Calculated properties

Task: estimate the r2SCAN result for the boron-fluorine pair (B(Si)–F(O)) in low quartz (silicon dioxide) (charge state 0).
Answer: Bader charge of O (one atom 1.8 Å from the defect's centre) -1.61 e, Bader charge of O (mean over 2 atoms 1.9 Å from the defect's centre) -1.60 e, Bader charge of Si (one atom 2.6 Å from the defect's centre) 3.24 e, Bader charge of Si (one atom 3.0 Å from the defect's centre) 3.24 e, Bader charge of O (one atom 3.1 Å from the defect's centre) -1.61 e and Bader charge of O (one atom 3.2 Å from the defect's centre) -1.61 e

Task: estimate the r2SCAN on r2SCAN+rVV10 geometries result for a surface O atom (bonded to 3 Hf, and to Hf of the adsorbate; 1.3 Å below the adsorbate-free surface's top heavy atom) beside intact adsorbed Hf(OMe)4 on hydroxylated m-HfO2(-111) with terminal and bridging OH coverages of 2.3 and 2.3 nm⁻² (at a coverage of 0.76/nm²) (remark: a bond of the surface opens).
Answer: Bader charge of O (ground state) -1.35 e and Bader charge of O (with the core hole, counting its charge) -0.82 e